{"formula": "NiSi(010) (clean surface, Pnma indexing, b = shortest axis)", "case": "S atom (bonded to 2 O, and to Ni of the surface) of intact adsorbed SO2, adsorption density 0.89 nm⁻²", "xc": "PBEsol ΔSCF on r2SCAN+rVV10 geometries", "remark": "not checked against measurements; the thin slab distorts; the surface is metastable, as it has a lower form", "core-level S 2p3/2 binding-energy shift (relative to S bonded to 2 O in gaseous SO2, after adding the adsorbate-free surface's work function) [eV]": -5.09}
{"formula": "H-covered Ru(0001) (θ = 1 ML, fcc sites)", "case": "S atom (bonded to 2 O, and to 2 Ru of the surface) of intact adsorbed SO2, adsorption density 0.99 nm⁻²", "xc": "PBEsol ΔSCF on r2SCAN+rVV10 geometries", "remark": "not checked against measurements; a bond of the surface opens", "core-level S 2p3/2 binding-energy shift (relative to S bonded to 2 O in gaseous SO2, after adding the adsorbate-free surface's work function) [eV]": -4.59}